Calculated properties

[r2SCAN+rVV10] (100) HfF₄, ligand transfer F* + Al(CH3)3 → CH3* + AlF(CH3)2, which hands CH3 to a top Hf atom (originally bonded to 6 F; already with 1 CH3 in place of as many F), surface area of 1.52 nm² per cell (remark: the saddle may be that of another motion): transition-state Bader charge of the reacting F atom = -0.85 e, transition-state Bader charge of the reacting Al atom = 2.38 e, transition-state Bader charge of the reacting C atom = -0.46 e
[r2SCAN+rVV10] GaF₃ (01-12) with one GaF₃ unit added, ligand transfer F* + SiCl2(CH3)2 → Cl* + SiFCl(CH3)2, which hands Cl to the added Ga atom (originally bonded to 6 F), surface area of 2.01 nm² per cell: transition-state Bader charge of the reacting F atom = -0.83 e, transition-state Bader charge of the reacting Si atom = 2.94 e, transition-state Bader charge of the reacting Cl atom = -0.60 e